Computed values

r2SCAN meta-GGA gives tetragonal Ba2TbNbO6 [I4/m, #87] a Nb quadrupolar coupling constant C_Q (absolute value) of 1.53 MHz and a highest Nb NQR frequency of 0.255 MHz.

r2SCAN+rVV10 predicts that AsOF [P21/c] has an O quadrupolar coupling constant C_Q (absolute value) of 7.33 MHz, a highest O NQR frequency of 2.09 MHz, a V_zz at the F nucleus of 15.6 ×10²¹ V/m² and an EFG asymmetry parameter η at the F site of 0.14.

r2SCAN+rVV10 gives tetragonal CaLa2As2 [P4/mbm, #127] a La quadrupolar coupling constant C_Q (absolute value) of 54.9 MHz, a highest La NQR frequency of 11.7 MHz, a V_zz at the As nucleus of -1.87 ×10²¹ V/m², an EFG asymmetry parameter η at the As site of 0.19, an As quadrupolar coupling constant C_Q (absolute value) of 14.0 MHz and a highest As NQR frequency of 7.06 MHz.

r2SCAN meta-GGA predicts that CsPdTc2O8 [C2/m] has a Tc quadrupolar coupling constant C_Q (absolute value) of 7.76 MHz and a highest Tc NQR frequency of 1.29 MHz.

r2SCAN meta-GGA gives triclinic VAu3Al [P-1, #2] an Al quadrupolar coupling constant C_Q (absolute value) of 0.913 MHz and a highest Al NQR frequency of 0.269 MHz.

r2SCAN meta-GGA gives tetragonal LuNi4As2 [P42/mnm, #136] a Ni quadrupolar coupling constant C_Q (absolute value) of 5.42 MHz, a highest Ni NQR frequency of 2.72 MHz, a V_zz at the As nucleus of 5.65 ×10²¹ V/m², an EFG asymmetry parameter η at the As site of 0.56, an As quadrupolar coupling constant C_Q (absolute value) of 42.5 MHz and a highest As NQR frequency of 22.4 MHz.

r2SCAN meta-GGA gives rhombohedral Ba2Ni9B6 [R-3c, #167] a B quadrupolar coupling constant C_Q (absolute value) of 0.232 MHz and a highest B NQR frequency of 0.129 MHz.

r2SCAN+rVV10 predicts that BaCaMgAsP [Cmc21] has a Ca quadrupolar coupling constant C_Q (absolute value) of 1.61 MHz, a highest Ca NQR frequency of 0.344 MHz, a V_zz at the Mg nucleus of -1.06 ×10²¹ V/m², an EFG asymmetry parameter η at the Mg site of 0.87, a Mg quadrupolar coupling constant C_Q (absolute value) of 5.09 MHz and a highest Mg NQR frequency of 1.37 MHz.